Simulation summary

r²SCAN+rVV10 run on bare Ru(0001), Cl atom (bonded to 3 Ru of the surface; one of 2 alike) of reacted InCl3 (split into ClIn (on Ru) and 2 × Cl (on Ru)), coverage 0.99 per nm² (remark: other products may be lower) finished: shortest adsorbate–surface Cl–Ru distance = 2.46 Å, longest Cl–Ru bond length to the surface = 2.48 Å, vertical position with respect to the top non-H surface atom prior to adsorption = 1.9 Å